| crystal | symmetry | case | theory | remark | classical barrier to hole trapping by the defect in charge state +1, from configuration-coordinate curves [eV] | Marcus-theory energy barrier to hole capture, initial charge +1 [eV] |
|---|---|---|---|---|---|---|
| monoclinic HfO2 | P21/c | Hg on Hf's site, net spin 0 μB at charge +2 and 1 μB at charge +1 | DFT (r2SCAN) | the host also self-traps holes; such barriers missed their lab check, and real ones can be far lower | 0.08 | 0.08 |